Simulation summary

lead zirconate titanate 50/50 (R3m), Mo at an interstitial site by DD-RSH-CAM (remark: this charge state isn't settled) → distance from the Mo atom to its nearest neighbour, O (charge +6) 1.82 Å, distance from the Mo atom to its nearest neighbour, O (charge +4) 1.94 Å, distance from the Mo atom to its nearest neighbour, O (charge +3) 2.04 Å, distance from the Mo atom to its nearest neighbour, O (charge +2) 2.07 Å, distance from the Mo atom to its nearest neighbour, O (charge +1) 2.11 Å, distance from the Mo atom to its nearest neighbour, O (charge 0) 2.13 Å